DFT results

crystal; symmetry; case; theory; remark; result
3R-tungsten(IV) sulfide; -; sulfur-on-tungsten antisite defect; r2SCAN+rVV10 with HSE06 band edges; -; "zero phonon line (electron capture at charge 0) 0.86 eV; relaxation energy (electron capture at charge 0) 0.03 eV; emission peak if radiative (electron capture at charge 0) 0.83 eV; emission width at 300 K (electron capture at charge 0) 0.09 eV"
Sr4Cu2O7; No. 14; fluorine dopant on an oxygen site, site 4e at 0.31 0.73 0.19; r2SCAN with HSE06 band edges; further charges may be stable; "transition level above valence band (+1/0) 1.27 eV; transition level below conduction band (+1/0) 0.90 eV"
Ba4SrSn5O15; No. 123; (001) face, terminated by SnO2 over SrO, from the bulk band edges; r²SCAN; -; electron affinity 4.0 eV
Mg4NiO5; No. 12; (201) face, terminated by half a plane of Ni over O, from the bulk band edges; r2SCAN+U; -; electron affinity 1.1 eV
PbSn3Te4; No. 221; tin vacancy (V_Sn) diffusion, ion charge: 2, path: the easiest; r2SCAN+rVV10 on a learned potential's paths; -; migration barrier 1.33 eV
Bi2PdZrO6; No. 5; fluorine dopant on an oxygen site, site 4c at 0.18 0.39 0.81, in the growth that favours it most; r2SCAN with HSE06 band edges; further charges may be stable; formation energy with Fermi level at valence band top (charge +1) -0.99 eV
clinopyroxene calcium magnesium disilicate; -; neutral silicon vacancy, Si-rich; r²SCAN; -; formation energy 12.0 eV
anatase titanium(IV) oxide; -; native titanium interstitial; r2SCAN with HSE06 band edges; further charges may be stable; "transition level above valence band (+4/+3) 3.28 eV; transition level below conduction band (+4/+3) 0.36 eV"
rhombohedral yttrium oxide fluoride; -; gallium diffusing interstitially, 3+ charge state; HSE; "In r2SCAN a form with the displaced host atom further from the guest, or the host further rearranged, lies up to 0.4 eV below the lowest compact form; In r2SCAN the search met a form with two or more host atoms on other elements' sites, 2.1 eV under the path's top"; migration barrier (within the (0 0 1) plane) 1.96 eV
Ba9La2S12; No. 12; (110) face, terminated by S over Ba, S, Ba, S and Ba, from the bulk band edges; HSE; -; electron affinity 2.0 eV
hexagonal lanthanum sesquioxide; No. 164; germanium dopant on a lanthanum site paired with the lanthanum vacancy; HSE; "the host may rearrange around Ge_La–v_La(+1); Ge_La–v_La can rearrange into a lower defect; the host may rearrange around v_La(0)"; binding energy (positive if they attract) (Ge_La(+1) + v_La(0) → Ge_La–v_La(+1)) 0.58 eV
ruthenia (RuO2); No. 136; dilute As impurity; r²SCAN; it replaces Ru; "heat of solution at saturation -0.11 eV; change of volume -2.9 Å³ per solute atom"
Ba5Bi2O10; No. 9; fluorine dopant on an oxygen site, site 4a at 0.45 0.42 0.37, in equilibrium with the phases into which the crystal would decompose; r2SCAN with HSE06 band edges; -; formation energy with Fermi level at valence band top (charge +1) -1.77 eV
BaAgScTe3; No. 11; (001) face, terminated by Te over Te and Sc, from the bulk band edges; HSE; -; electron affinity 4.3 eV
HfZrO4; Pc; Al on Zr's site next to Mg on Hf's site, an ordered alloy; HSE; "the host may rearrange around Al_Zr–Mg_Hf(-1); Al_Zr–Mg_Hf can rearrange into a lower defect"; "metastable transition level above valence band (-1/-2) 1.57 eV; metastable transition level below conduction band (-1/-2) 4.01 eV"
BaPdS2; No. 63; fluorine dopant on a sulfur site, in the growth that favours it most; r2SCAN+rVV10 with HSE06 band edges; -; "formation energy with Fermi level at valence band top (charge +1) 1.01 eV; formation energy with Fermi level at valence band top (charge 0) 1.79 eV; formation energy with Fermi level at valence band top (charge -1) 2.60 eV"
LaInGeS4; No. 4; sulfur vacancy, site 2a at 0.41 0.52 0.64; HSE; further charges may be stable; "transition level above valence band (+2/0) 0.43 eV; transition level below conduction band (+2/0) 1.74 eV"
monoclinic zirconium(IV) oxide; No. 14; native oxygen interstitial, in the growth that favours it most; r2SCAN with HSE06 band edges; -; formation energy with Fermi level in mid gap 2.08 eV
B2 ScAl; No. 221; dilute Mn impurity; r²SCAN; "it replaces Al; with a chemical potential of -0.76 eV for the replaced atom"; heat of solution from its element -0.07 eV
alpha-quartz SiO2; P3221; Zr on Si's site; r²SCAN; -; transition level above valence band (0/-1) 6.55 eV
SrGa4O7; No. 15; neutral gallium vacancy, site 8f at 0.12 0.44 0.76, Ga-rich; r²SCAN; -; formation energy 8.6 eV
AgCr2Te4; No. 227; neutral silver vacancy, Ag-rich; r2SCAN+rVV10; -; "unrelaxed formation energy 0.79 eV; change of net moment -0.4 μB"
gallium monoarsenide (GaAs); -; hydrogen interstitial paired with a hydrogen interstitial; r²SCAN; -; binding energy (positive if they attract) (H_i(-1) + H_i(+1) → H_i–H_i(0)) 2.17 eV
Cs2Te2; No. 55; nitrogen dopant on a tellurium site; r2SCAN+rVV10 with HSE06 band edges; -; "unpaired electrons (charge +1) 2; unpaired electrons (charge 0) 1; unpaired electrons (charge -1) 0.00"